DFT results

[optPBE-vdW] C16H6F4N2O2 (P2_1/c, #14): CBM effective mass = 4.28 m₀
[LMBJ] Ba1 Hf1 O8 Sb2 (C2/m, #12), (001) in-plane biaxial strain of -1.5%: CBM effective mass = 0.69 m₀
[HSE06] Cu2 In1 Na1 Se4 Ti1 (P-42m, #111), in the Cu2AgInTiSe4 lattice: CBM effective mass = 0.88 m₀
[AM05] Hg1 Mg4 Se2 Te3 (R3m, #160), uniaxial strain ε = +0.8% along [11-20]: CBM effective mass = 0.13 m₀
[AM05] GaLuO3 (Cmcm): CBM effective mass = 0.31 m₀
[TASK] Ne (Im-3m, #229), +3% biaxial strain parallel to (001), zero out-of-plane strain: CBM effective mass = 0.78 m₀; vs measured: unstrained Ne (solid, Fm-3m): electron mass = 0.5 m_e (from Wannier series of methyl iodide impurity, impurity absorption spectra)
[r2SCAN+D3(BJ)] C6H14Cl4CoAs2 (P2_1/c, #14) (remark: doubtful): CBM effective mass = 6.35 m₀
[PBEsol+D3] S1 Te2 Zn3 (P3m1, #156): CBM effective mass = 0.12 m₀
[TASK] S2 Se1 Y2 (Immm, #71), in the Bi2S2Se lattice: CBM effective mass = 0.57 m₀
[HSE06] C6Cl4Te6Ru2 (C2/m), at 2 GPa (remark: doubtful): CBM effective mass = 0.60 m₀
[GLLB-SC] Rb2 Sn1 Te4 Zn1 (I-42m, #121): CBM effective mass = 0.38 m₀
[r2SCAN] As1 Lu1 O3 (R3m, #160) (remark: doubtful: two programs disagree under PBEsol): CBM effective mass = 0.87 m₀
[r2SCAN] Au1 Cs5 O2 Se1 (P4/mmm, #123), in the Cs5AuO2Te lattice (remark: doubtful): CBM effective mass = 1.03 m₀
[r2SCAN] B1 CaO, (110) in-plane biaxial strain of -2.4%: CBM effective mass = 0.55 m₀; vs measured: unstrained CaO (phase not stated): electron mass = 0.68 m_e (700 to 800 K, polaron, Hall mobility)
[TASK] As1 B1 Ga1 P1 (Pmm2, #25): CBM effective mass = 0.25 m₀
[rev-vdW-DF2] Pt1 Se3 Sn1 (C2/m, #12), +1.8% [100]/[010] shear strain: CBM effective mass = 0.24 m₀